PET-MAD-S 1.6 (machine-learned potential) predicts that Y4AsSb2Se (space group P2/m) has a mean atomic volume of 27.1 A^3/atom. DFT (PBEsol) predicts that Co3Pd2Ni (space group Imma) (remark: doubtful: it relaxed to a cell whose proportions differ from the given one's by over 8%) has a mean density of states in a window of roughly ±0.4 eV centred on EF of 1.183 states/eV per atom, a spin polarization around the Fermi energy of -72.11 % and a largest atomic spin magnetic moment of 1.853 Bohr magnetons. DFT (PBEsol) gives SrHOCl (space group P3m1) a calculated direct band gap of 4.769 eV. HSE06 hybrid DFT gives Cu4Si (space group I4/m) a mean atomic volume of 12.0 A^3/atom. RPA@r2SCAN gives RuNi3SiGe (space group P-6m2) an E_f of -0.19 eV/atom. DFT (PBEsol) predicts that K2RuF6 (space group P-3m1) has an elastic stiffness constant C13 of 16.63 GPa, an elastic stiffness constant C33 of 39.94 GPa, an elastic stiffness constant C44 of 7.46 GPa, a largest atomic spin magnetic moment of 1.251 Bohr magnetons, a Poisson's ratio from the Hill-averaged bulk and shear moduli of 0.329 and a speed of sound (longitudinal, polycrystalline) of 3.402 km/s. r2SCAN meta-GGA predicts that TaTiV2Pd12 (space group I4/mmm) has a magnetization M of 0.23 μB/atom. HSE06 hybrid DFT predicts that KVCl6 (space group F-43m) (-2% axial strain in the [111] direction) has a lattice constant a of 9.872 Å, a volumetric mass density of 2.091 g/cm3, a mean NN distance of 2.398 Å, a minimum first-shell coordination distance d_min of K of 3.465 Å, a longest K bond length in the first coordination shell of 3.529 Å and a mean strain normal to the load axis of 0.832 %. PBEsol+DMFT predicts that CaNiSn (space group P4/nmm) has a calculated energy band gap of 0.00 eV. OFR2 predicts that CsHgScF6 (space group P312) has an E_f of -2.84 eV/atom. MN12-L gives MgYNi4 (space group F-43m) (+2% uniaxial strain along [110]) a mean density of states in a window of roughly ±0.2 eV centred on EF of 0.623 states/eV per atom. r2SCAN meta-GGA predicts that Ti4PtNiAl6 (space group Imm2) (biaxial ε∥ = -0.5%, (001) plane) has a lattice constant a of 3.867 Å, a b of 3.887 Å, a c of 23.89 Å, a volumetric mass density of 5.615 g/cm3, a mean NN distance of 2.718 Å and a minimum first-shell coordination distance d_min of Ti of 2.690 Å. DFT (PBEsol) gives Ta4FeP (space group P4/mcc) (biaxial ε∥ = -1.2%, (001) plane) a mean density of states in a window of roughly ±0.4 eV centred on EF of 0.826 states/eV per atom, an energy difference ΔE with respect to the unstrained lattice of 6.072 meV/atom and an average in-plane stress (tensile positive) of -5.328 GPa. r2SCAN meta-GGA gives Ni7Mg (space group Fm-3m) (+1% equibiaxial strain in (001), other strain components zero) a mean density of states in a window of roughly ±0.2 eV centred on EF of 0.986 states/eV per atom, a spin polarization around the Fermi energy of -66.80 % and a largest atomic spin magnetic moment of 0.766 Bohr magnetons. DFT (PBEsol) predicts that HfAlCN (space group P3m1) has an E_f of -0.55 eV/atom. SevenNet-0 (machine-learned potential) predicts that Nb8Au (space group I4/mmm) has an elastic stiffness constant C44 of 8.80 GPa, a Poisson's ratio from the Hill-averaged bulk and shear moduli of 0.474, a speed of sound (longitudinal, polycrystalline) of 4.438 km/s, a polycrystalline transverse sound velocity of 0.985 km/s and an elastic Debye temperature θD of 127.2 K.